First-principles data

Q: What does DFT-r2SCAN give for Zn-doped Σ9 (114)[1-10] symmetric tilt grain boundary of fcc Ir (Ir substitutional site, 3.4 Å off the boundary plane, 1 solute/1.25 nm²) (remark: this method missed its lab check)?
A: The segregation energy ΔE_seg from a bulk Ir substitutional site (negative if bound) is -0.31 eV.

Task: estimate the HSE06 ΔSCF on r2SCAN+rVV10 geometries result for a Cl atom (in Cl2HSi; bonded to Si; Cl-Si 2.04 Å) of reacted SiHCl3 (split into Cl2HSi (on O) and Cl (on Zn)) on hydroxylated wurtzite ZnO(0001), with 5.6 bridging OH per nm² (coverage 0.92 per nm²) (remark: not checked against measurements; the slab has an unscreened polarization field; other products may be lower).
Answer: Cl 2p3/2 binding energy minus that of Cl bonded to Si in gaseous SiHCl3 -3.18 eV

Q: What does DFT-r2SCAN give for a Zn atom (bonded to 4 O; to 5 O without the defect; 3.04 Å from the defect) at an O vacancy with one H 3.7 Å away (charge -1; as H on metal; the missing O was bonded to 1 In and 2 Zn; the metals nearest to the vacant site are Zn at 1.7 Å, In at 1.8 Å, Zn at 1.8 Å, Zn at 3.0 Å and In at 3.4 Å) in amorphous In-Zn mixed oxide with a molar In-to-Zn ratio of 2:1 (remark: not checked against measurements; a learned potential made the glass; it may ionize in a larger cell; metals trap two of the electrons, and in HSE06 such forms are almost never as stable as charge +1; without the cell's charged background, about 0.2 eV higher per unit of positive charge; with the core hole its sign may differ)?
A: The initial-state zinc 1s core-electron binding energy minus its mean value in the film without defects is 0.15 eV and the initial-state contribution to the Zn 1s binding energy shift, referenced to the same atom with no defect present is 0.64 eV.

Q: What does HSE06 on r2SCAN geometries give for an O atom (bonded to 4 Zn; 3.09 Å from the defect) at an O vacancy (charge 0; the missing O was bonded to 1 Ga and 2 Zn; nearest metals Zn at 1.3 Å, Ga at 1.6 Å, Zn at 1.7 Å, Zn at 3.4 Å and Ga at 3.5 Å) in amorphous Ga-Zn oxide (Ga:Zn = 1:2) (remark: such values missed their lab check; a learned potential made the glass)?
A: The ¹⁷O quadrupolar coupling constant C_Q is 1.89 MHz.

Task: estimate the DFT-HSE06 result for a B atom occupying a Te lattice site (B_Te) in cubic ordered Mg0.75Cd0.25Te (P-43m) (alloy with ordered site occupancies) (remark: a lower state may be missing; a charge may not be stable; a further charge may be stable).
Answer: highest stable charge q 5 e

Task: estimate the DFT-PBEsol result for Cu on Hf's site in monoclinic HfO2 (P21/c) (charge -2, 1 unpaired electron, Cu relaxed off the site).
Answer: Cu–O distance (4th nearest O among the neighbors of Cu and of its original site) 2.08 angstrom, stretching constant k(Cu–O) for the 4th nearest O among atoms neighboring Cu or its starting site 1.8 eV/Å², Cu–O distance (5th nearest O among the neighbors of Cu and of its original site) 2.81 angstrom, stretching constant k(Cu–O) for the 5th nearest O among atoms neighboring Cu or its starting site -0.7 eV/Å², Cu–O distance (6th nearest O among the neighbors of Cu and of its original site) 2.83 angstrom and stretching constant k(Cu–O) for the 6th nearest O among atoms neighboring Cu or its starting site -0.8 eV/Å²

Task: estimate the DFT-r2SCAN result for C diffusion along the Σ13 (510)[001] symmetric tilt grain boundary in fcc Cu (remark: this method missed its lab check).
Answer: Q along [001] (formation + migration) 0.62 eV, Q along [1-50] (formation + migration) 1.50 eV, activation energy in the easiest direction minus the bulk value -0.54 eV and activation energy in the easiest direction minus the bulk value, plus the segregation energy -1.55 eV

Task: estimate the optB86b-vdW on r2SCAN geometries result for vacancy-assisted Fe migration in cubic trinickel silicide (Pm-3m) (on the Ni sublattice, in a pair with one Ni vacancy) (remark: not checked against measurements; an upper bound; activation energies built on it missed their lab check).
Answer: migration energy for three-dimensional diffusion 0.99 eV and highest saddle-point energy for solute jumps, relative to the most stable solute–vacancy pair 0.74 eV

Q: What does DFT-HSE06 give for a Cu atom occupying a Hf lattice site (Cu_Hf) in tetragonal hafnium orthosilicate (I41/amd) (charge -2, spin 1/2, about C2v symmetry, nucleus: O with 1 Si at 1.61 Å, 1 Cu at 2.11 Å and 1 Hf at 2.17 Å, 2.11 Å from the atom with the most spin, mean of 2 alike)?
A: The ¹⁷O isotropic hyperfine coupling constant is -33.2 MHz, the ¹⁷O dipolar hyperfine coupling T (A∥ = a_iso + 2T) is -5.31 MHz, the atomic spin population (Voronoi partitioning) is 0.027 electrons, the integrated s spin density inside the atomic PAW sphere is 0.004 electrons and the Np↑ − Np↓ in the atom's PAW sphere is 0.023 electrons.

Q: What does r2SCAN+rVV10 give for one NH3 molecule in amorphous GeO2 (at one cell's lowest site, centred 2.35 Å from the nearest atom of the undisturbed glass, closest contact N to Ge 2.09 Å, at rest) (remark: a learned potential made the glass)?
A: The net charge of the molecule from Bader analysis is 0.18 e, the maximum bond length in the molecule is 1.025 angstrom, the largest shift in position of a host atom is 0.37 angstrom and the glass strain energy is 0.91 eV.

Task: estimate the rev-vdW-DF2 result for SiH3SiH2 adsorbed on Si-terminated TaSi2(10-12) precovered with 11.8 Si per nm² (1.53 nm² cell).
Answer: nearest-neighbour distance from adsorbate Si to surface Si 2.34 angstrom, max. Si-H bond length (adsorbate) 1.50 angstrom and Si-Si bond length of the adsorbed species 2.35 angstrom

Q: What does DFT-PBEsol give for the band of the Sn-O stretch of OH bonded to Sn (the lower in wavenumber of 2 such; one mode per cell) at the reacting site before the step Sn-O-H* + HfCl4 → Sn-O-HfCl3* + HCl (earlier: SnCl4 binds at O-H and loses Cl as HCl, then H2O replaces the grafted group's Cl with OH, releasing HCl (three times)) on hydroxylated α-cristobalite SiO2(101) (single silanols, 4.9 OH/nm²) (1.6 nm² per periodic cell) (remark: not checked against measurements)?
A: The per-cell infrared absorption intensity for light polarized normal to the surface is 5.5 km/mol.

Q: What does r2SCAN+rVV10 give for the removal of one surface atom as MgCl2(g) on previously adsorbate-free (100) face of MgO loaded with 8.5 HCl per square nanometer (1.41 nm² slab cell) (remark: not checked against measurements; a rebuilt layer, which a real surface needn't reach; an upper bound)?
A: The ΔE_rem (minimum over sites found, any ligands supplied by the surface) is 3.16 eV.

Q: What does DFT-r2SCAN give for Cl solute at the (21-31) twin boundary in hexagonal close-packed Ru (most stable site, solute coverage of 1 atom per 0.93 nm²)?
A: The solute-to-nearest-Ru distance for the Cl solute is 2.35 angstrom, the net Bader charge of the Cl solute is -0.50 e and the Voronoi cell volume of the Cl solute is 16.6 Å^3.

Task: estimate the HSE06 ΔSCF on r2SCAN geometries result for Au on Si's site next to interstitial Na in diamond cubic Si (Fd-3m) (charge -2, atom: Si with 3 Si at 2.32 to 2.40 Å, 1 Au at 2.44 Å and 1 Na at 2.76 Å, 2.4 Å from the defect) (remark: such values missed their lab check; one k-point can split like atoms by about 0.3 eV; the frozen core may make Si's shifts 10 to 20% too large).
Answer: Si 2p BE shift vs. pristine crystal -1.21 eV

Q: What does harmonic transition-state theory on optB88-vdW//rev-vdW-DF2 give for the elementary step *N2H4 → 2 *NH2 on Mo(110) in the presence of 2.7 preadsorbed N(CH3)2 species per nm² (slab cell with a surface area of 1.12 nm²) (remark: the same calculation in rev-vdW-DF2 missed its lab check on clean surfaces' barriers; any barrier to entering the layer is left out)?
A: The log10 of the reactive uptake coefficient at 300 °C, excluding site blocking by the layer is 0.0.

Q: What does r2SCAN+rVV10//rev-vdW-DF2 give for Zr(CH3O)(CH3)* → Zr(CH3O)* + CH3* on the Si-terminated ZrSi2(021) surface (c < a < b) (remark: this method puts whole depositions too far uphill)?
A: The energy of reaction with all species adsorbed separately is -0.86 eV.

Task: estimate the DFT-HSE06 result for a W atom occupying a Ga lattice site (W_Ga) in monoclinic IGZO (P2/m) (Ga and Zn ordered in rows, charge +1, spin 1, about Cs symmetry, nucleus: O with 1 Ga at 1.92 Å, 1 W at 1.93 Å and 1 Zn at 2.04 Å, 1.93 Å from the atom with the most spin, mean of 2 alike).
Answer: ¹⁷O HFC principal value Aii (lowest in magnitude) 3.81 MHz, ¹⁷O principal hyperfine coupling constant (middle by magnitude) 4.70 MHz, oxygen-17 hyperfine interaction tensor eigenvalue farthest from zero -12.9 MHz and core-polarisation term of the isotropic ¹⁷O HFCC 3.08 MHz

Task: estimate the r2SCAN ΔSCF on r2SCAN+rVV10 geometries result for a surface Ga atom (bonded to 5 O, and to O of the adsorbate; 1.7 Å below the adsorbate-free surface's top heavy atom) beside the adsorbed product of the step O-ZnEt* + H2O → O-Zn(OH)* + C2H6 (earlier: ZnEt2 binds at O-H and loses Et as C2H6) on hydroxylated β-Ga2O3(010), with 5.8 terminal OH and 5.8 bridging OH per nm² (coverage 0.73 per nm²) (remark: its lab check passed, but had no case like this; its calibration, in a metal, may not carry over; the product may have lower forms).
Answer: binding energy Eb of the gallium 2p3/2 level with respect to the vacuum level of the surface without adsorbates (calibrated to one measured line) 1122.57 eV

Task: estimate the DFT-HSE06 result for Sc on Si's site next to a vacancy of Si in 4H-SiC (P63mc) (on the hexagonal site of Si and the quasi-cubic site of Si, net spin 2 μB at charge -1 and 3 μB at charge -2, in a metastable form at charge -1) (remark: the same atoms are lower as another defect; may be a broken-symmetry spin state; the spin is unsure; the pair isn't bound at some charges; such energies were too low in their lab check).
Answer: vertical emission energy for radiative capture of an electron by the defect in charge state -1 1.23 eV, vertical photoionization energy for electron emission from charge state -2 1.70 eV, Eem for hole capture at q = -2 (vertical, if radiative) 1.44 eV and vertical photoionization energy for hole emission from charge state -1 1.91 eV

Task: estimate the HISS result for an O vacancy with added N near the interface of amorphous HfO2 on amorphous In2O3 (6.5 Å into the amorphous In2O3 from interface 1) (remark: one site in one model; one charge is only metastable; the glass itself may hold the carrier; the defect moves or rebonds away from this site; includes a wider rearrangement of the stack; an unsure charge correction; its depth differs with its charge; the same calculation in HSE06 missed its lab check).
Answer: ε(+5/+4) − E_VBM, a-In2O3 3.06 eV

Q: What does r2SCAN on HSE06 geometries give for an Y atom occupying an Al lattice site adjacent to a Ga atom occupying an Al lattice site (Y_Al–Ga_Al) in 2H-aluminum nitride (charge +1, spin 1/2, about C1 symmetry, nucleus: N with 4 Al at 1.85 to 1.91 Å, 2.79 Å from the atom with the most spin) (remark: in a test radical the isotropic part was over 25% off the all-electron value)?
A: The isotropic part of the nitrogen-14 hyperfine tensor is 4.02 MHz and the ¹⁴N anisotropic hyperfine constant b (A∥ = a + 2b) is 4.00 MHz.

Task: estimate the rev-vdW-DF2 result for NiCl2 on Al-terminated NiAl(100).
Answer: smallest bond length between Ni of the adsorbate and Al of the surface 2.37 angstrom, nearest-neighbour distance from adsorbate Ni to surface Ni 2.74 angstrom, smallest bond length between Cl of the adsorbate and Al of the surface 2.27 angstrom and Ni–Cl bond length in the adsorbate 2.36 angstrom

Q: What does HSE06 on r2SCAN geometries give for an H atom (of a hydroxyl; nearest O at 0.983 and 1.62 Å; its O has Ga at 1.96 Å (which has 6 O), Zn at 2.01 Å (4 O), Ga at 2.13 Å (5 O)) at interstitial H (charge -1; as a hydroxyl; nearest metals Zn at 2.4 Å, Ga at 2.4 Å, Ga at 2.4 Å, Ga at 2.5 Å and Ga at 2.7 Å) in non-crystalline In–Ga–Zn oxide with [In]:[Ga]:[Zn] = 1:4:1 (remark: such values missed their lab check, which had only other elements; a learned potential made the glass; metals trap two of the electrons, and in HSE06 such forms are almost never as stable as charge +1; includes a lasting rearrangement of the glass)?
A: The ²H QCC (C_Q) is 0.222 MHz and the quadrupolar asymmetry is 0.01.